CrTa3 (#71) was studied in r2SCAN meta-GGA, where its enthalpy of formation equals 0.09 eV/atom.